| Compound | Space group | System | Theory | Change of the net moment by a vacancy [μB] |
|---|---|---|---|---|
| SrZn2N2 | P-3m1 | neutral Zn vacancy | DFT (r2SCAN) | 0.00 |
| Ni3TeO6 | R3 | neutral O vacancy defect | DFT (r2SCAN) | 0.00 |